Simulation summary

formula; space group; functional; vibrational Helmholtz energy A_vib at 50 K [meV/atom]; vibrational Helmholtz energy A_vib at 100 K [meV/atom]; vibrational Helmholtz energy A_vib at 200 K [meV/atom]; vibrational Helmholtz energy A_vib at 298 K [meV/atom]; vibrational Helmholtz energy A_vib at 600 K [meV/atom]; vibrational Helmholtz energy A_vib at 1000 K [meV/atom]
tetragonal Cs4BiSbCl12; I41/amd; r2SCAN+rVV10; 22; 15; -13; -53; -217; -495